Computed values

formula & symmetry & system & functional & result \\
\hline
cobalt boride (Co₂B) & I4/mcm & (101) slab, 4.8 Å thick film & DFT (PBEsol) & magnetic moment 0.69 μB/atom \\
magnesium tin sulfide (Mg₂SnS₃) & P-3m1 & (10-10) slab, 16.4 Å thick film & DFT (PBEsol) & ionization potential 3.94 eV \\
(110)-oriented zinc-blende GaSb surface & - & 8.8 Å thick film & PET-OMat-S (machine-learned potential) & surface energy 0.45 J/m2 \\
As4 Cs1 O8 Rb3 & Pm & - & r2SCAN meta-GGA & mean distance from Rb to its 8 nearest neighbours 3.090 Å; mean distance from Cs to its 8 nearest neighbours 3.104 Å \\
As1 K4 P1 Zn1 & R3m & - & DFT (PBEsol) & volume 34.5 Å³/atom \\
titanium tin selenide (TiSn₂Se₆) & C2/m & - & PBE+D3(BJ) & density of states within about 0.2 eV of the Fermi level 0.295 states/eV per atom \\
Ti-Cu compound TiCu & - & (001) slab, roughly 12 Å in thickness, outermost Ti sites occupied by Ni & r2SCAN meta-GGA & work function 4.55 eV \\
hafnium titanium selenide (Hf₃TiSe₈) & - & Sb at the Se position (SbSe) (site 1 of 4) in a sheet, 1 out of 24 & DFT (PBEsol) & work function 5.33 eV \\
cadmium zirconium nitride (CdZrN₂) & R-3m & - & HSE06@PBE & calculated smallest direct gap 3.535 eV \\
Br3 Sb1 & R-3 & Sn at the Sb position (SnSb), 1 out of 8 & r2SCAN+D3(BJ) & net spin moment of the cell 0.998 μB; largest spin moment on one atom 0.288 μB \\
gallium aluminum sulfide (GaAlS₃) & C2/m & (100) slab, 15.1 Å thick film & DFT (PBE) & electron affinity 4.65 eV \\
silver oxide (Ag₂O) & - & (111) slab, roughly 8 Å in thickness, outermost O sites occupied by Se & SCAN & calculated smallest direct gap 1.321 eV \\
C1 Si1 & Imm2 & neutral missing C atom (VC), biaxially strained by +2.25% in the (110) plane, supercell of 32 atoms, silicon-rich & PET-OMat-S (machine-learned potential) & formation energy 3.25 eV \\
lanthanum manganese silicide (LaMn₂Si₂) & I4/mmm & (101) slab, 7.5 Å thick film & DFT (PBE) & mean distance to the nearest neighbour 2.471 Å; distance between the film's outermost nuclei 6.186 Å; shortest distance between two atoms 2.297 Å \\
(001)-oriented Ge1 Ru2 Si1 surface & P2₁ & 9.7 Å thick film & DFT (PBE) & surface energy 2.09 J/m2 \\
CuSn4 & Ccce & (110) surface, 5.6 Å film & DFT (PBEsol) & density of states within about 0.2 eV of the Fermi level 0.408 states/eV per atom \\